First-principles data

orthorhombic V3B4 (001) with a rutile RuO2 (100) overlayer, lattice match 2; r²SCAN+rVV10; work of separation 4.98 J/m²; shortest distance across 1.74 Å; contact potential 1.73 eV
orthorhombic PtGe2 (110) with a bcc K (110) overlayer; r²SCAN+rVV10; work of separation 1.03 J/m²; shortest distance across 3.18 Å; contact potential -1.93 eV
trigonal SrGeTeO6 (11-20) with a monoclinic SrAl4O7 (100) overlayer; r²SCAN+rVV10; work of separation 1.55 J/m²; shortest distance across 1.85 Å; interface dipole -1.22 eV
Ir (001) on top of CuAlO2 (01−12); r²SCAN+rVV10 (remark: this method failed a lab check: a work of adhesion's change between two substrates); work of separation 1.77 J/m²; work of adhesion (at most twice the metal's surface energy) 1.77 J/m²; contact angle 120 degrees
cubic Si (110) with a tetragonal Mo2B (001) overlayer, lattice match 2; r²SCAN+rVV10 (remark: this method failed a lab check: work of separation); work of separation 4.52 J/m²
F-43m GaP(110) on Pbca HfO2(010); r²SCAN+rVV10; work of separation 1.52 J/m²; shortest distance across 1.92 Å; interface dipole 0.495 eV
tetragonal Bi2O2Se (112) with a cubic NaCl (100) overlayer, lattice match 2; r²SCAN+rVV10; work of separation 0.321 J/m²; shortest distance across 2.41 Å; interface dipole 0.255 eV
cubic ScPt3 (100) with a hexagonal Zr (0001) overlayer, lattice match 2; r²SCAN+rVV10; work of separation 5.54 J/m²; shortest distance across 2.64 Å; contact potential -0.955 eV
P63/mmc Ti(0001) on F-43m GaSb(110); r²SCAN+rVV10 (remark: this method failed a lab check: work of separation); work of separation 2.56 J/m²
P-6m2 WC(10-10) on P21/c HfO2(11-1); r²SCAN+rVV10 (remark: this method failed a lab check: work of separation); work of separation 1.25 J/m²
hexagonal WSe2 (0001) with a hexagonal Ti (0001) overlayer; r²SCAN+rVV10 (remark: this method failed a lab check: work of separation); work of separation 1.47 J/m²
tetragonal PdHg (101) with a fcc Au (111) overlayer, lattice match 3; r²SCAN+rVV10; work of separation 2.33 J/m²; shortest distance across 2.87 Å; contact potential 0.526 eV